First-principles data

| Compound | Symmetry | System | Method | Remark | Result |
|---|---|---|---|---|---|
| kermesite (Sb2OS2) | P-1 | Sn on Sb's site, site 2i at 0.33 0.85 0.59, in the growth that favours it most | r2SCAN+rVV10 with HSE06 band edges | further charges may be stable | formation energy E_f of the defect with charge 0 for a Fermi level at the top of the valence band 1.23 eV |
| Ni3RhPt12 | P4/mmm | - | r2SCAN with spin–orbit coupling | - | orbital contribution to the Rh magnetic moment with spins oriented along the c axis 0.018 Bohr magnetons; orbital moment per Rh atom (M ∥ a) 0.022 Bohr magnetons |
| Ba2GeO4 | P21/c | N on O's site, site 4e at 0.23 0.18 0.93, in the growth that favours it most | r2SCAN with HSE06 band edges | - | defect formation energy E^f for a mid-gap Fermi level 1.92 eV |
| Ca3Pd2Au2Ge4 | Immm | - | r²SCAN | - | absolute value of eQV_zz/h at the gold nucleus 461 MHz; highest nuclear quadrupole resonance frequency of gold 234 MHz |
| amorphous Sb23Te19Se58 | - | - | r²SCAN | - | ε_s 23.410 |
| Ba2Ag2Ga | C2/m | - | r²SCAN | - | ρ × λ (worst axis) 72.8 ×10⁻¹⁶ Ω m² |
| nickel monosilicide (001)/indium oxide (100) interface | - | - | r2SCAN+rVV10 | this method failed a lab check: work of separation | W_sep 2.14 J/m^2 |
| Sr2Al6O11 | Pnnm | point defect Si_Al, site 8h at 0.12 0.29 0.21, in the growth that favours it most | r2SCAN with HSE06 band edges | - | defect formation energy E^f for a mid-gap Fermi level -0.66 eV |
| ordered In0.5Al0.5N | Pmc2_1 | point defect Mn_In, in equilibrium with the phases into which the crystal would decompose | r2SCAN with HSE06 band edges | - | defect formation energy E^f for a mid-gap Fermi level 1.07 eV |
| Al5P3S3 | Pmm2 | - | r2SCAN with spin–orbit coupling | - | Seebeck coefficient along a at zero doping and T = 900 K -261 μV K⁻¹; undoped thermopower at 900 K with ∇T along b -1214 μV K⁻¹; intrinsic S_cc(900 K) -1228 μV K⁻¹ |
| ordered In0.5Al0.5Sb | R3m | point defect V_Sb, site 3a at 0 0 0.62 | DD-RSH-CAM | further charges may be stable | charge-state transition level (0/+) referenced to the VBM 0.25 eV; charge-state transition level (0/+) under the CBM 0.97 eV; charge-state transition level (-/0) referenced to the VBM 0.42 eV; charge-state transition level (-/0) under the CBM 0.81 eV; charge-state transition level (2-/-) referenced to the VBM 1.08 eV; charge-state transition level (2-/-) under the CBM 0.15 eV |
| Mg2AgAu4Zn | P4/mmm | - | r²SCAN | - | V_zz at the Au nucleus 3.80 ×10²¹ V/m²; gold electric field gradient (EFG) asymmetry parameter 0.63; absolute value of eQV_zz/h at the gold nucleus 50.3 MHz; highest nuclear quadrupole resonance frequency of gold 26.8 MHz |
| Sc3AuO | I4/mcm | 197Au Mössbauer spectrum | r²SCAN | - | QS(Au) -0.15 mm/s; V_zz at the Au nucleus -1.38 ×10²¹ V/m²; gold electric field gradient (EFG) asymmetry parameter 0.00 |
| ordered Mg0.75Zn0.25In3 | P4/mmm | - | r²SCAN | - | distance to the convex hull 48 meV/atom |
| Pd4Ag7Au | P-1 | - | r²SCAN | - | V_zz at the Au nucleus -7.98 ×10²¹ V/m²; gold electric field gradient (EFG) asymmetry parameter 0.06; absolute value of eQV_zz/h at the gold nucleus 105 MHz; highest nuclear quadrupole resonance frequency of gold 52.8 MHz |
| Li8TaNb7O24 | R3 | point defect Ti_Nb, site 9b at 0.17 0.83 0.11, in the growth that favours it most | r2SCAN with HSE06 band edges | further charges may be stable | formation energy E_f of the defect with charge +3 for a Fermi level at the top of the valence band -1.97 eV; formation energy E_f of the defect with charge +2 for a Fermi level at the top of the valence band -0.85 eV; formation energy E_f of the defect with charge +1 for a Fermi level at the top of the valence band 0.54 eV; formation energy E_f of the defect with charge 0 for a Fermi level at the top of the valence band 1.98 eV; formation energy E_f of the defect with charge -1 for a Fermi level at the top of the valence band 3.08 eV |
| NbCo8 | I4/mmm | - | r2SCAN with spin–orbit coupling | - | anisotropy constant K -0.60 MJ/m³; magnetocrystalline anisotropy (MCA) -0.048 meV per magnetic atom |
| NaNi(SO4)2 | P-3 | - | r2SCAN+U shifted to the HSE06 gap | - | α at 589 nm (direct transitions only) 31 per μm |
| VCr2Ga | P42/mmc | - | r²SCAN | - | magnetic moment 0.0 μB per atom |
| YAuOSe | Cmme | - | r2SCAN shifted to the HSE06 gap | - | α at 589 nm (direct transitions only) 11 per μm |
| CaPdPt2Si2 | P-3m1 | - | r²SCAN | - | T_vis of a 10 nm film 33 % |
| tetragonal scheelite BiVO4 | I41/a | Bi on V's site, in the growth that favours it most | r2SCAN with HSE06 band edges | further charges may be stable | defect formation energy E^f for a mid-gap Fermi level 1.95 eV |
| NiGeS3 | C2/m | electrons | HSE06 with spin–orbit coupling | - | Seebeck coefficient S at T = 900 K and doping concentration 1e+18 cm⁻³ -738 μV K⁻¹; Seebeck coefficient S at T = 900 K and doping concentration 1e+19 cm⁻³ -540 μV K⁻¹; Seebeck coefficient S at T = 900 K and doping concentration 1e+20 cm⁻³ -346 μV K⁻¹; Seebeck coefficient S at T = 900 K and doping concentration 1e+21 cm⁻³ -176 μV K⁻¹ |
| V4FePt5 | P4/mmm | - | r2SCAN with spin–orbit coupling | - | orbital contribution to the Fe magnetic moment with spins oriented along the c axis 0.067 Bohr magnetons |